Task: estimate the GFN1-xTB (tight binding) result for SiSn (P63mc).
Answer: volume 27.5 Å³/atom

Task: estimate the MACE-MPA-0 (machine-learned potential) result for Cu3PO4F3 (R3).
Answer: volume 15.4 Å³/atom

Q: What does rev-vdW-DF2 give for Sn₂Sr₂As₃Cl₃ (Cm) (-1.5% (100) biaxial strain)?
A: The volume is 27.2 Å³/atom.

Task: estimate the PET-OMat-S (machine-learned potential) result for ZnCd₂MgSe₄ (Amm2).
Answer: volume 27.5 Å³/atom